Simulation summary

Task: estimate the r2SCAN result for the Ca 2p XPS peak of MnCaSi (P4/nmm) (reference: calcium, in space group 225).
Answer: binding energy from the valence band top 345.67 eV, binding energy shift -0.53 eV, initial state part of the shift -1.03 eV and screening part of the shift 0.50 eV

Q: What does r2SCAN give for the O 1s XPS peak of V4SrO9 (P4/n) (reference: IrO2, in space group 136)?
A: The binding energy from the valence band top is 530.27 eV, the binding energy shift is 0.27 eV, the initial state part of the shift is -1.06 eV and the screening part of the shift is 1.33 eV.

Q: What does r2SCAN give for the Ca 2p XPS peak of Ni4CaO8 (R-3m) (reference: calcium, in space group 225)?
A: The binding energy from the valence band top is 345.23 eV, the binding energy shift is -0.97 eV, the initial state part of the shift is -3.37 eV and the screening part of the shift is 2.40 eV.

Task: estimate the HSE06 result for the N 1s XPS peak of Al3GaN4 (Pm).
Answer: binding energy from the valence band top 393.98 eV

Task: estimate the r2SCAN result for the O 1s core level of tetragonal BaTiO3 (P4mm) (reference: IrO2, in space group 136).
Answer: binding energy from the valence band top 527.77 eV, binding energy shift -2.23 eV, initial state part of the shift -3.31 eV and screening part of the shift 1.08 eV

Q: What does r2SCAN give for the W 4f core level of Ta2W2O11 (R-3m) (reference: tungsten, in space group 229)?
A: The binding energy from the valence band top is 32.44 eV, the binding energy shift is 1.04 eV, the initial state part of the shift is -0.90 eV and the screening part of the shift is 1.94 eV.

Q: What does HSE06 give for the Al 2p3/2 XPS peak of Al5C3N (P6_3mc)?
A: The binding energy from the valence band top is 72.60 eV.

Q: What does HSE06 give for the O 1s core level of Ca2PO3N (Pnma)?
A: The binding energy from the valence band top is 528.71 eV.

Task: estimate the HSE06 result for the O 1s core level of orthorhombic-I HfO2 (Pbca).
Answer: binding energy from the valence band top 526.50 eV

Q: What does r2SCAN give for the Mg 2p core level of MgB4 (Pnma) (reference: magnesium, in space group 194)?
A: The binding energy from the valence band top is 51.21 eV, the binding energy shift is 1.71 eV, the initial state part of the shift is 0.73 eV and the screening part of the shift is 0.98 eV.

Task: estimate the HSE06 result for the Y 3d5/2 XPS peak of YLa3O6 (R-3).
Answer: binding energy from the valence band top 152.73 eV

Task: estimate the r2SCAN result for the Ti 2p XPS peak of SnTiO4 (I4_1md) (reference: titanium, in space group 194).
Answer: binding energy from the valence band top 456.01 eV, binding energy shift 2.21 eV, initial state part of the shift 0.47 eV and screening part of the shift 1.74 eV

Task: estimate the r2SCAN+U result for the Cr 2p3/2 core level of MgCrV(PO4)2F2 (P-1).
Answer: binding energy from the valence band top 577.65 eV

Q: What does HSE06 give for the Bi 4f7/2 XPS peak of eulytite (Bi4Si3O12)?
A: The binding energy from the valence band top is 155.61 eV.

Q: What does HSE06 give for the Ba 3d5/2 XPS peak of Al4BaO7 (Pnma)?
A: The binding energy from the valence band top is 774.06 eV.

Q: What does r2SCAN give for the S 2p XPS peak of 3R beta-CuSCN (reference: 2H-TaS2, in space group 194)?
A: The binding energy from the valence band top is 164.08 eV, the binding energy shift is 3.27 eV, the initial state part of the shift is 1.98 eV and the screening part of the shift is 1.29 eV.